Simulation summary

At the PBEsol level, Fe2Pt3Ni (space group P4/mmm) shows a density of states within about 0.4 eV of the Fermi level of 1.123 states/eV per atom, a spin polarisation near the Fermi level of -22.85 % and a largest spin moment on one atom of 2.902 μB.

At the BEEF-vdW level, Mo2CoPt (space group #139) shows a density of states within about 0.4 eV of the Fermi level of 0.898 states/eV per atom.

At the r²SCAN level, MoNi3Cu4 (space group #115) shows a density of states within about 0.4 eV of the Fermi level of 0.804 states/eV per atom, a spin polarisation near the Fermi level of 15.10 % and a largest spin moment on one atom of 0.746 μB.

According to r²SCAN, InCrFBrCl (space group #47) (superlattice with 3/3 periodicity) has a density of states within about 0.4 eV of the Fermi level of 0.148 states/eV per atom, a spin polarisation near the Fermi level of 99.88 % and a largest spin moment on one atom of 3.777 μB.